Computed values

- Ba₂Mg₄CoPt (Amm2), 1/1 superlattice: optB86b-vdW net magnetic moment 0.0 μB per atom
- TiPtCuAu (I-4m2): GGA-PBEsol net magnetic moment 0.1 μB per atom
- Ni4CuAu (P-3m1), 1 + 1 superlattice: OFR2 net magnetic moment 0.4 μB per atom
- MnCuCo₄Sn₂ (P4/mmm), 2/2 superlattice: r²SCAN (remark: doubtful: it relaxed to a cell whose proportions differ from the given one's by over 8%) net magnetic moment 1.0 μB per atom
- VGeO2 (R-3m): HSE net magnetic moment 0.5 μB per atom
- FeCo₃Ga₂ (Cmmm): SCAN+rVV10 net magnetic moment 1.0 μB per atom
- HfFeIr₂Co₂Ga₂ (P-4m2): HSEsol net magnetic moment 0.8 μB per atom
- NbCrB3 (C2/m), 2 + 2 superlattice: optPBE-vdW net magnetic moment 0.1 μB per atom